First-principles data

InGaNSb (Cm, #8) was studied in DFT-LDA, where its DOS within ~0.2 eV of EF equals 0.241 states/eV per atom.
gamma-Nb4N3 (I4/mmm) (+0.75% biaxial strain in the (110) plane) was studied in DFT (PBE), where its lattice parameter a equals 4.404 angstrom, its unit-cell parameter c equals 8.716 angstrom, its crystal density equals 8.127 g/cm3, its average nearest-neighbor distance equals 2.189 angstrom, its shortest N nearest-neighbour distance equals 2.179 angstrom and its first-shell N bond distance (max.) equals 2.207 angstrom. Experimentally, unstrained Nb4N3 (γ, I4/mmm) has a = 4.386, c = 8.683 Å. Experimentally, unstrained NbN0.75 (alloy, tetragonal, I4/mmm) has a density of 8.32 g/cm³ (300 K, 42.9 at.% N).
Within GLLB-SC, Ga3AlSb4 (P3m1) is found to have a mh* (harmonic average over directions) of 0.074 m0.
Within DFT (PBEsol), ordered Hf0.5Ti0.5N (P-6m2, #187) (remark: doubtful) is found to have an average vF of 4.360 10⁵ m/s.
ε-Ag3Sn (+2.4% (010) biaxial strain) was studied in rSCAN, where its DOS within ~0.2 eV of EF equals 0.278 states/eV per atom.
TiAl (Cmmm, #65) (cell parameters taken from MoAl) was studied in WC (remark: doubtful), where its average vF equals 3.484 10⁵ m/s.
YGaN2 (R-3m) was studied in optB88-vdW, where its elastic stiffness c13 equals 89.00 GPa, its elastic stiffness c33 equals 329.9 GPa, its elastic stiffness c44 equals 60.04 GPa, its isotropic Poisson ratio (VRH) equals 0.387, its polycrystalline P-wave velocity equals 6.004 km/s and its transverse sound velocity vt of the polycrystalline aggregate equals 2.583 km/s.
Within DFT (PBE), KFeHf2O6 (Amm2, #38) is found to have a net magnetic moment μ of 0.5 Bohr magnetons per atom.
AgAuCd2Sb2 (R3m, #160) was studied in DFT (PBE), where its lattice parameter a equals 4.723 angstrom, its unit-cell parameter c equals 23.12 angstrom, its crystal density equals 8.624 g/cm3 and its average nearest-neighbor distance equals 2.888 angstrom.
Within DFT (PBEsol), Sc3AlN (Pm-3m) (remark: without LO-TO splitting) is found to have a highest Γ-point phonon frequency of 516 1/cm.
MnGaGe (P4/nmm, #129) (-0.5% (100) biaxial strain) was studied in PET-OMat-S (machine-learned potential), where its strain-induced change in total energy equals 0.357 meV atom⁻¹ and its mean in-plane stress σ∥ (positive = tensile) equals -0.763 GPa.
Y3Sc2InAs6 (P3m1, #156) was studied in r2SCAN+SOC (remark: doubtful: it includes the strain energy of another functional's geometry), where its formation energy per atom equals -1.4 eV per atom.
B2 HfIr was studied in DFT (PBEsol) (remark: doubtful: the cell is unstable against strain in DFT), where its elastic stiffness c11 equals 182.5 GPa, its elastic stiffness c12 equals 238.7 GPa and its elastic stiffness c44 equals 76.63 GPa.
ordered Mg0.875Zn0.125O (Cmmm, #65) was studied in HSE03, where its computed bandgap energy equals 5.5 eV.
Within WC, NiCu (I41/amd) is found to have a density of states at the Fermi level of 1.007 states/eV per atom and an average vF of 1.968 10⁵ m/s.
A sheet of ZrPb3S8 (cell parameters taken from ZrSn3S8) was studied in DFT (PBE) (remark: doubtful), where its electron work function equals 6.4 eV.